First-principles data

Calculations on BaYNO (Pca2_1) with DFT (PBEsol) yield an average electron effective mass of 0.38 m0.

With HISS, we obtain for MgZrSe2 (magnesium zirconium selenide) (P6_3/mmc) an average electron effective mass of 0.53 m0.

Calculations on Li2TlAsSe4 (I-42m) with DFT (PBEsol) yield an average electron effective mass of 0.71 m0.

Calculations on a two-dimensional (2D) nanosheet of Ca2In2S5 (calcium indium sulfide) (P-3m1) (1 layer) with r²SCAN+D3(BJ) yield an average electron effective mass of 0.23 m0.

Calculations on Cd2Zn3S2Se3 (Imm2) with DFT (PBEsol) yield an average electron effective mass of 0.10 m0.

With HSE06+D3(BJ), we obtain for CuSe2Cl (P2_1/c) an average electron effective mass of 0.80 m0.

Calculations on NaLa2TlSe2S2 (P2/m) with DFT (r2SCAN) yield an average electron effective mass of 0.84 m0.

Calculations on Ge2SSe (P21/c) with r²SCAN+rVV10 yield an average electron effective mass of 0.27 m0.

Calculations on Li2CaBr4 (C2/m) with HISS yield an average electron effective mass of 0.38 m0.

With DFT (PBEsol), we obtain for Ga2Al2Te3Se3 (P1) an average electron effective mass of 0.21 m0.

With hybrid DFT (HSE06), we obtain for Zn2Si2PSbAs2 (C2) an average electron effective mass of 0.22 m0.

Calculations on SnSi3O8 (P3) with DFT (PBEsol) yield an average electron effective mass of 0.73 m0.

Calculations on Bi3SbSe4Cl4 (Cm) with r²SCAN+D3(BJ) yield an average electron effective mass of 0.34 m0.

Calculations on Sc2GeO5 (I4_1/amd) with DFT (r2SCAN) yield an average electron effective mass of 0.66 m0.

With mBEEF, we obtain for a two-dimensional (2D) nanosheet of Ge2O3 (R-3) (2 layers) an average electron effective mass of 1.43 m0.

With PBEsol+D3(BJ)+SOC, we obtain for AsSeCl (P3m1) an average electron effective mass of 0.29 m0.